compound; symmetry; functional; result
Ti2Pd3Pt3; P6_3/mmc; r²SCAN; "main component V_zz of the EFG tensor at Pd -8.35 ×10²¹ V/m²; Pd-site field-gradient asymmetry parameter 0.06; abs(C_Q) for Pd 133 MHz; Pd NQR frequency ν_NQR (highest line) 39.9 MHz"
MgAu8In2; C2/m; r²SCAN; "main component V_zz of the EFG tensor at Mg -0.43 ×10²¹ V/m²; Mg-site field-gradient asymmetry parameter 0.62; abs(C_Q) for Mg 2.08 MHz; Mg NQR frequency ν_NQR (highest line) 0.587 MHz; main component V_zz of the EFG tensor at In -5.94 ×10²¹ V/m²; In-site field-gradient asymmetry parameter 0.94"
RaSn(BO3)2; R-3; r²SCAN; "main component V_zz of the EFG tensor at Ra -16.3 ×10²¹ V/m²; Ra-site field-gradient asymmetry parameter 0.00; main component V_zz of the EFG tensor at Sn 1.51 ×10²¹ V/m²; Sn-site field-gradient asymmetry parameter 0.00; main component V_zz of the EFG tensor at B 2.74 ×10²¹ V/m²; B-site field-gradient asymmetry parameter 0.00"
CaMgAg4Ga2; R-3m; r²SCAN; "main component V_zz of the EFG tensor at Ca -0.47 ×10²¹ V/m²; Ca-site field-gradient asymmetry parameter 0.00; abs(C_Q) for Ca 0.460 MHz; Ca NQR frequency ν_NQR (highest line) 0.098 MHz; main component V_zz of the EFG tensor at Mg 0.04 ×10²¹ V/m²; main component V_zz of the EFG tensor at Ga 4.11 ×10²¹ V/m²"
NaCoZr2F11; C2/m; r2SCAN+U; "main component V_zz of the EFG tensor at Na 1.79 ×10²¹ V/m²; Na-site field-gradient asymmetry parameter 0.08; abs(C_Q) for Na 4.51 MHz; Na NQR frequency ν_NQR (highest line) 2.26 MHz; main component V_zz of the EFG tensor at Co -9.23 ×10²¹ V/m²; Co-site field-gradient asymmetry parameter 0.31"
Zr2TiPt9; P4/mmm; r²SCAN; "main component V_zz of the EFG tensor at Zr 0.09 ×10²¹ V/m²; Zr-site field-gradient asymmetry parameter 0.00; abs(C_Q) for Zr 0.394 MHz; Zr NQR frequency ν_NQR (highest line) 0.118 MHz; main component V_zz of the EFG tensor at Ti -0.04 ×10²¹ V/m²"
SrPd2B2C; I4/mmm; r²SCAN; "main component V_zz of the EFG tensor at C -2.55 ×10²¹ V/m²; C-site field-gradient asymmetry parameter 0.00"
K2TlInCl4; P2/m; r2SCAN+rVV10; "main component V_zz of the EFG tensor at Tl -1.57 ×10²¹ V/m²; Tl-site field-gradient asymmetry parameter 0.03; main component V_zz of the EFG tensor at In -0.60 ×10²¹ V/m²; In-site field-gradient asymmetry parameter 0.00; abs(C_Q) for In 11.1 MHz; In NQR frequency ν_NQR (highest line) 1.86 MHz"